[hybrid DFT (HSE06)] BaPrAlSe4 (P21/m) (remark: 4f levels left out): theoretical band gap = 2.0 eV
[hybrid DFT (HSE06)] BaGaIrO6 (P312): theoretical band gap = 1.5 eV
[hybrid DFT (HSE06)] Ca3GdTi4O12 (Pm): theoretical band gap = 0.0 eV
[DFT (r2SCAN)] RbPuMo2O8 (P-3m1): theoretical band gap = 0.8 eV
[hybrid DFT (HSE06)] KEu(SO4)2 (P-1): theoretical band gap = 2.7 eV
[r2SCAN+rVV10] Li(NH3)B3H8 (Cc): theoretical band gap = 6.5 eV
[hybrid DFT (HSE06)] KPdIrO6 (P312): theoretical band gap = 0.7 eV
[hybrid DFT (HSE06)] Cs2ReClF6 (C2/m): theoretical band gap = 1.7 eV
[hybrid DFT (HSE06)] DyErO2S (P3m1) (remark: 4f levels left out): theoretical band gap = 4.1 eV
[DFT (r2SCAN)] Pb2Sb2O7 (Ima2): theoretical band gap = 2.4 eV
[hybrid DFT (HSE06)] RbMnP3O9 (R3): theoretical band gap = 5.3 eV
[hybrid DFT (HSE06)] Fe4OF6 (P-1): theoretical band gap = 3.1 eV
[hybrid DFT (HSE06)] Ba4Au2AsP (P2/m): theoretical band gap = 1.1 eV
[r2SCAN+rVV10] HfTiTe3 (P21/m): theoretical band gap = 0.0 eV
[hybrid DFT (HSE06)] Na3Ag5Br8 (R-3m): theoretical band gap = 2.5 eV
[hybrid DFT (HSE06)] CsMgPuSe3 (Cmcm): theoretical band gap = 2.8 eV
[hybrid DFT (HSE06)] NiPdSn (P21/m): theoretical band gap = 0.0 eV
[hybrid DFT (HSE06)] saltonseaite (K3NaMnCl6) (R-3c): theoretical band gap = 5.5 eV
[hybrid DFT (HSE06)] Rb2ThI4Cl2 (C2/m): theoretical band gap = 4.1 eV
[hybrid DFT (HSE06)] AgCd2GaSe4 (I-42m): theoretical band gap = 1.4 eV; vs observed: AgCd2GaSe4 (phase not stated): band gap 1.7 eV (293 K, approximate value)
[DFT (r2SCAN)] DyCo2Ge2 (I4/mmm) (remark: 4f levels left out): theoretical band gap = 0.0 eV
[DFT (r2SCAN)] CaLa14Y (P4/mmm): theoretical band gap = 0.0 eV
[hybrid DFT (HSE06)] Ba3SrYb2Re2O12 (Cm): theoretical band gap = 0.6 eV
[hybrid DFT (HSE06)] Ra2LuAsO6 (Fm-3m): theoretical band gap = 4.5 eV
[hybrid DFT (HSE06)] RhPdAgSn (F-43m): theoretical band gap = 0.0 eV
[DFT (r2SCAN)] RbCuZnF6 (Imma): theoretical band gap = 0.8 eV
[hybrid DFT (HSE06)] Sc4BCl5 (C2/m): theoretical band gap = 0.0 eV
[DFT (r2SCAN)] KGaPH (P3m1): theoretical band gap = 2.3 eV
[hybrid DFT (HSE06)] dinickel silicide (Cmcm): theoretical band gap = 0.0 eV; vs observed: Ni2Si (Pnma): band gap 0 eV (metallic, no gap)
[hybrid DFT (HSE06)] Cs2KCu2F7 (I4/mmm): theoretical band gap = 2.9 eV
[hybrid DFT (HSE06)] 6H-BaTcO3 (P63/mmc): theoretical band gap = 2.9 eV
[hybrid DFT (HSE06)] Li2ZrBr6 (P-31m): theoretical band gap = 3.8 eV